First-principles data

ordered Zr0.5Ti0.5O2 (P2/c) was studied in Meep, on r2SCAN with the gap of HSE06, where its efficiency of one zone of a flat lens at a wavelength of 365 nm equals 82 %.
Within Meep, on r2SCAN with the gap of HSE06, YScO3 (yttrium orthoscandate) (Ibca) is found to have an efficiency of one zone of a flat lens at a wavelength of 365 nm of 56 %.